DFT results

crystal; case; theory; d_avg of the bonds involved in the stretching mode [Å]
low-cristobalite SiO2(101) (single-silanol coverage: 4.9 nm⁻²); "band of the antisymmetric Mo-Cl stretch of Cl bonded to Mo (the lower in wavenumber of 2 such; one mode per cell) at the reacting site before the step O-MoCl4* + H2O + H2O → O-MoCl3(OH)* + HCl + H2O (earlier: MoCl5 binds at O-H and loses Cl as HCl), 1.6 nm² per periodic cell"; GGA-PBEsol; 2.277